{"compound": "Ga3Pt5", "space_group": "Pbam, #55", "method": "DFT (LDA)", "remark": "doubtful: it includes the strain energy of another functional's geometry", "heat of formation [eV atom⁻¹]": -0.6}
{"compound": "TiRu4Ge3", "space_group": "I4/mmm", "method": "DFT-r2SCAN", "heat of formation [eV atom⁻¹]": -0.5}
{"compound": "ordered Ba2Si0.5Ge0.5", "space_group": "R-3m, #166", "method": "rev-vdW-DF2", "remark": "doubtful: it includes the strain energy of another functional's geometry", "heat of formation [eV atom⁻¹]": -0.4}
{"compound": "SnSi2N4", "space_group": "Pm, #6", "method": "DFT (LDA)", "remark": "doubtful: it includes the strain energy of another functional's geometry", "heat of formation [eV atom⁻¹]": -0.9}
{"compound": "Ca4Cd2AsPSb2", "space_group": "Cm", "method": "PET-OMAD-S (machine-learned potential)", "heat of formation [eV atom⁻¹]": -0.9}
{"compound": "ordered inverse spinel magnesium orthotitanate", "method": "AM05", "remark": "doubtful: it includes the strain energy of another functional's geometry", "heat of formation [eV atom⁻¹]": -2.9, "experimental value": "Mg2TiO4 (Fd-3m): formation enthalpy = -2164 kJ/mol (298 K)"}
{"compound": "Zr2V3Ir", "space_group": "P63/mmc", "method": "MS-B86bl", "remark": "doubtful: it includes the strain energy of another functional's geometry", "heat of formation [eV atom⁻¹]": -0.4}
{"compound": "Mo8Ta", "space_group": "I4/mmm, #139", "method": "DFT-PBEsol", "heat of formation [eV atom⁻¹]": -0.1}